{"formula": "Bi2Te3-type diindium tritelluride", "case": "substitutional Hg impurity at the In site, substitution level 1/14", "xc": "TM", "density of electronic states g(E) within roughly 0.4 eV on either side of the Fermi level [states/eV per atom]": 0.394}
{"formula": "FeAl3 (iron trialuminide)", "sg": "P42/mnm", "case": "(001) slab, film 12.6 angstroms in thickness", "xc": "HSEsol", "ionization energy [eV]": 4.06}